Computed values

We ran DFT-PBEsol on Sc4BiTe2S (space group Pmmm) and found that its formation energy is -1.20 eV per atom.

We ran SevenNet-l3i5+D3(BJ) (machine-learned potential) on a freestanding sheet of In3GaTe3Se and found that its formation energy is -0.25 eV per atom.

When CaMg2AsP (space group Cmmm) is calculated with DFT-PBEsol, the formation energy is -0.74 eV per atom.

When La2PtNiZn4 (space group Amm2) is calculated with DFT-r2SCAN, the formation energy is -0.58 eV per atom.

We ran DFT-HSE06 on BaLu2O4 (space group Fd-3m) and found that its formation energy is -3.37 eV per atom.

We ran DFT-HSE06 on NbCo3NiAg (space group R3m) (remark: doubtful: it includes the strain energy of another functional's geometry) and found that its formation energy is 0.07 eV per atom.

We ran DFT-HSE06 on LiUFe4P4 (space group Cmmm) (remark: doubtful: it includes the strain energy of another functional's geometry) and found that its formation energy is -0.29 eV per atom.

When NbRuCoAg (space group Pmmm) is calculated with DFT-r2SCAN, the formation energy is 0.13 eV per atom.

When ordered Ba0.5Sr0.5 (space group P-3m1) is calculated with DFT-HSE06 (remark: doubtful: it includes the strain energy of another functional's geometry), the formation energy is 0.02 eV per atom.

We ran DFT-r2SCAN on Cu2Ga4P2SeS3 (space group C2) and found that its formation energy is -0.62 eV per atom.

We ran DFT-r2SCAN on LaSbO4 (space group C2/c) and found that its formation energy is -2.61 eV per atom.

We ran MACE-MPA-0 (machine-learned potential) on Pt8CuAg (space group P4/m) and found that its formation energy is -0.01 eV per atom.

We ran MACE-MPA-0 (machine-learned potential) on HfTi2SiO8 (space group Cmm2) and found that its formation energy is -3.14 eV per atom.

When TiMoW4PtAl (space group Pm) is calculated with MACE-MPA-0 (machine-learned potential), the formation energy is -0.18 eV per atom.

When RbKCl2 (space group Fm-3m) is calculated with DFT-PBEsol, the formation energy is -1.95 eV per atom.

When PdAuNiSn2 (space group P3m1) is calculated with DFT-HSE06 (remark: doubtful: it includes the strain energy of another functional's geometry), the formation energy is -0.32 eV per atom.